Simulation summary

| Compound | Symmetry | System | Theory | Result |
|---|---|---|---|---|
| ZnLaPN | #160 | - | r2SCAN | in-plane ρλ product 13.95 10⁻¹⁶ Ω m²; product of resistivity and electron mean free path along the c direction 14.35 10⁻¹⁶ Ω m² |
| ZnCuSr2 | #160 | - | r2SCAN | in-plane ρλ product 15.13 10⁻¹⁶ Ω m²; product of resistivity and electron mean free path along the c direction 18.15 10⁻¹⁶ Ω m² |
| GaMgSrGe2 | #119 | - | r2SCAN | in-plane ρλ product 35.51 10⁻¹⁶ Ω m²; product of resistivity and electron mean free path along the c direction 9.848 10⁻¹⁶ Ω m²; isotropic Poisson ratio (VRH) 0.318; vL (polycrystal) 4.114 km/s; transverse acoustic velocity vT in polycrystalline form 2.126 km/s; Debye characteristic temperature from elastic data 251.4 K |
| W4V | #166 | - | PBEsol | in-plane ρλ product 8.647 10⁻¹⁶ Ω m²; product of resistivity and electron mean free path along the c direction 9.285 10⁻¹⁶ Ω m²; isotropic Poisson ratio (VRH) 0.302; vL (polycrystal) 5.287 km/s; transverse acoustic velocity vT in polycrystalline form 2.817 km/s; Debye characteristic temperature from elastic data 378.9 K |
| V2In | I4/mmm | - | PBEsol | in-plane ρλ product 8.823 10⁻¹⁶ Ω m²; isotropic Poisson ratio (VRH) 0.243; vL (polycrystal) 5.895 km/s; transverse acoustic velocity vT in polycrystalline form 3.436 km/s; Debye characteristic temperature from elastic data 454.7 K |
| GaCuPtLa | #160 | - | r2SCAN | in-plane ρλ product 11.03 10⁻¹⁶ Ω m²; product of resistivity and electron mean free path along the c direction 26.08 10⁻¹⁶ Ω m² |
| rock-salt HfN | Fm-3m | -0.8% uniaxial strain along [111] | PBEsol | in-plane ρλ product 6.471 10⁻¹⁶ Ω m²; product of resistivity and electron mean free path along the c direction 6.590 10⁻¹⁶ Ω m²; energy relative to the unstrained structure 0.680 meV atom⁻¹; longitudinal stress in uniaxial tension (+) or compression (−) -2.453 GPa |
| Rh2SrB2N | #139 | - | PBEsol | in-plane ρλ product 11.08 10⁻¹⁶ Ω m²; product of resistivity and electron mean free path along the c direction 58.41 10⁻¹⁶ Ω m²; isotropic Poisson ratio (VRH) 0.325; vL (polycrystal) 6.293 km/s; transverse acoustic velocity vT in polycrystalline form 3.203 km/s; Debye characteristic temperature from elastic data 462.6 K |